With PBEsol ΔSCF on r2SCAN+rVV10 geometries, we obtain for a surface Ru atom (bonded to H and 9 Ru, and to C of the adsorbate; level with the adsorbate-free surface's top heavy atom) beside the adsorbed product of the step AlMe3 → AlMe2* + Me* on pristine Ru(0001) (adsorption density 0.99 nm⁻²) (remark: its lab check passed, but had no case like this; the product may have lower forms) a Ru 3d5/2 binding energy (referenced to the Fermi level, calibrated to one measured line) of 279.83 eV and a Ru 3d5/2 core-level shift with respect to the substrate line of -0.17 eV.